Computed values

Within rev-vdW-DF2, one Si atom in Ru(0001) (substitutional site, top surface layer) is found to have a height of Si above the clean surface's top atoms of -0.04 Å, a displacement of Si from the lattice site of 0.04 Å, a distance from Si to the nearest Ru of 2.58 Å, a Bader charge of Si of 0.18 e and a largest displacement of a host atom of 0.04 Å.

Within rev-vdW-DF2, a substitutional silicon impurity on a host site 2.2 Å below the stepped (211) face of iridium is found to have a height of Si above the clean surface's top atoms of -2.28 Å, a displacement of Si from the lattice site of 0.06 Å, a distance from Si to the nearest Ir of 2.52 Å, a Bader charge of Si of 1.10 e and a largest displacement of a host atom of 0.14 Å.

Within rev-vdW-DF2, Si/Mo(111) (Si at its most stable site, 1.9 atoms/nm²) is found to have a height of Si above the clean surface's top atoms of 0.84 Å, a distance from Si to the nearest Mo of 2.51 Å and a Bader charge of Si of -0.45 e.

Within rev-vdW-DF2, a single Si-for-Ta substitution 1.3 Å under the terminating Al plane of Al3Ta(110) (Si does not stay on-site when relaxed) is found to have a height of Si above the clean surface's top atoms of -0.37 Å, a displacement of Si from the lattice site of 0.89 Å, a distance from Si to the nearest Al of 2.66 Å, a Bader charge of Si of -1.29 e and a largest displacement of a host atom of 0.18 Å.

a single Si-on-Co antisite defect 0.1 Å under the CoSi(100) surface with Co/Si termination was studied in rev-vdW-DF2 (remark: run without spin, though it may be magnetic), where its height of Si above the clean surface's top atoms equals 0.13 Å, its displacement of Si from the lattice site equals 0.27 Å, its distance from Si to the nearest Si equals 2.38 Å, its distance from Si to the nearest Co equals 2.50 Å, its Bader charge of Si equals -0.05 e and its largest displacement of a host atom equals 0.24 Å.

Si substituting for one Rh atom at a depth of 1.2 Å in Rh(110) was studied in rev-vdW-DF2, where its height of Si above the clean surface's top atoms equals -1.20 Å, its displacement of Si from the lattice site equals 0.00 Å, its distance from Si to the nearest Rh equals 2.50 Å, its Bader charge of Si equals 0.81 e and its largest displacement of a host atom equals 0.13 Å.

Si_Ta in ε-TaN(10-11) (N termination, site depth 3.3 Å) was studied in rev-vdW-DF2, where its height of Si above the clean surface's top atoms equals -2.97 Å, its displacement of Si from the lattice site equals 0.44 Å, its distance from Si to the nearest N equals 1.83 Å, its Bader charge of Si equals 1.92 e and its largest displacement of a host atom equals 0.32 Å.

substitutional Si at the Al site 2.5 Å below the Al/Sc-terminated Al3Sc(111) surface was studied in rev-vdW-DF2, where its height of Si above the clean surface's top atoms equals -2.56 Å, its displacement of Si from the lattice site equals 0.05 Å, its distance from Si to the nearest Sc equals 2.74 Å, its distance from Si to the nearest Al equals 2.85 Å, its Bader charge of Si equals -1.37 e and its largest displacement of a host atom equals 0.15 Å.

one Si atom in W(110) (substitutional site, top surface layer) was studied in rev-vdW-DF2, where its height of Si above the clean surface's top atoms equals 0.09 Å, its displacement of Si from the lattice site equals 0.09 Å, its distance from Si to the nearest W equals 2.74 Å, its Bader charge of Si equals -0.40 e and its largest displacement of a host atom equals 0.04 Å.